DFT results

With PET-OMat-S (machine-learned potential), we obtain for Mo2BGe (P63/mmc) a shear modulus (Hill average) of 97.21 GPa, a Young's modulus (Hill average) of 251.2 GPa, an elastic constant C11 of 286.9 GPa, an elastic constant C12 of 132.1 GPa, an elastic constant C13 of 167.0 GPa and an elastic constant C33 of 315.6 GPa.

With GFN1-xTB (tight binding), we obtain for AlIn<sub>5</sub>P<sub>6</sub> (P-4m2, no. 115) a shear modulus (Hill average) of 26.70 GPa, a Young's modulus (Hill average) of 70.97 GPa, an elastic constant C11 of 110.4 GPa, an elastic constant C12 of 41.64 GPa, an elastic constant C13 of 57.25 GPa and an elastic constant C33 of 88.83 GPa.

Calculations on ordered K<sub>2</sub>Si<sub>0.5</sub>Ge<sub>0.5</sub>P<sub>2</sub> (I222, no. 23) (+2% uniaxial strain along [001], other dimensions held) with DFT (PBEsol) (remark: without LO-TO splitting) yield a highest zone-center phonon frequency of 442 cm⁻¹.

With DFT (r2SCAN), we obtain for GaGeRu (F-43m, no. 216) a density of 8.085 g/cm³, a mean distance to the nearest neighbour of 2.532 Å, a lattice constant a of 5.848 Å and a mean distance from the Ru site to its 8 nearest neighbours of 2.532 Å.

Calculations on CGe<sub>2</sub>Hf<sub>3</sub>Pt<sub>3</sub> (I-4m2, no. 119) with rev-vdW-DF2 yield a volume of 18 Å³ per atom.

With DFT-LDA, we obtain for CrF<sub>6</sub> (R-3, no. 148) (at 1 GPa) a theoretical smallest direct gap of 1.871 eV.

Calculations on In<sub>5</sub>PdZr (P4/mmm, no. 123) with WC yield a density of states within about 0.2 eV of the Fermi level of 0.449 states/eV per atom.

Calculations on LaSnY<sub>2</sub> (P4/mmm, no. 123) with DFT (PBEsol) yield a lowest optical phonon at the zone centre (negative if imaginary) of 79.27 cm⁻¹.

Calculations on Ga<sub>2</sub>Se<sub>2</sub>Te (I4<sub>1</sub>md, no. 109) (-4.5% biaxial strain in the (110) plane) with DFT-LDA yield a lowest optical phonon at the zone centre (negative if imaginary) of 41.27 cm⁻¹.

Calculations on MAX-phase CGeNb<sub>2</sub> with vdW-DF2 yield a formation energy of -0.4 eV per atom.

Calculations on O<sub>10</sub>TaV<sub>3</sub> (P1, no. 1) with DFT (PBEsol) yield a volume of 11 Å³ per atom.

With vdW-DF-cx, we obtain for F<sub>6</sub>RhSr (R-3, no. 148) (remark: doubtful: it includes the strain energy of another functional's geometry) a formation energy of -2.6 eV per atom.

With PET-OMAD-S (machine-learned potential), we obtain for ordered Mg<sub>0.5</sub>Hg<sub>0.5</sub>SnP<sub>2</sub> (I-4, no. 82) a shear modulus (Hill average) of 28.94 GPa, a Young's modulus (Hill average) of 74.96 GPa, an elastic constant C11 of 84.96 GPa, an elastic constant C12 of 48.76 GPa, an elastic constant C13 of 48.71 GPa and an elastic constant C33 of 87.19 GPa.

With DFT (PBEsol), we obtain for CaCsP (P4/nmm, no. 129) (+1% biaxial strain in the (001) plane) a volume of 34 Å³ per atom.

Calculations on AuCs<sub>5</sub>O<sub>2</sub>Te (P4/mmm, no. 123) with GAM yield a volume of 42 Å³ per atom.

With DFT (r2SCAN), we obtain for CdZn3SeTe3 (Amm2) a volume of 29 Å³ per atom.

Calculations on KLi2SbSe2S2 (Fmm2) with DFT (r2SCAN) yield a density of 3.198 g/cm³, a mean distance to the nearest neighbour of 2.549 Å, a lattice constant a of 9.646 Å, a lattice constant b of 9.845 Å, a lattice constant c of 8.678 Å and a mean distance from Se to its 3 nearest neighbours of 2.577 Å.

Calculations on Al<sub>3</sub>C<sub>4</sub>Si<sub>2</sub>Ti<sub>3</sub> (P-3m1, no. 164) with DFT-LDA (remark: doubtful: it includes the strain energy of another functional's geometry) yield a formation energy of -0.4 eV per atom.

With DFT-LDA, we obtain for Al<sub>2</sub>BaLaO<sub>6</sub> (Fm-3m, no. 225) a density of states within about 0.2 eV of the Fermi level of 0.771 states/eV per atom.

Calculations on V2Al (I4/mmm) with hybrid DFT (HSE06) yield an elastic constant C13 of 100.9 GPa, an elastic constant C33 of 251.9 GPa, an elastic constant C44 of 125.3 GPa, a Poisson's ratio (Hill average) of 0.240, a longitudinal speed of sound in a polycrystal of 7.705 km/s and a transverse speed of sound in a polycrystal of 4.504 km/s.

With DFT (PBEsol), we obtain for RbScGeBr5Cl (No. 1) a formation energy of -1.6 eV per atom.

With DFT (PBEsol), we obtain for C<sub>2</sub>Cr<sub>2</sub>NTa (Amm2, no. 38) a theoretical band gap of 0.0 eV.

Calculations on HfZrCoNi (Amm2) (+2% biaxial strain in the (001) plane) with DFT (PBEsol) yield a theoretical band gap of 0.0 eV.

Calculations on K3NaTe2 (P-4m2) with r2SCAN+D4 yield a theoretical smallest direct gap of 2.558 eV.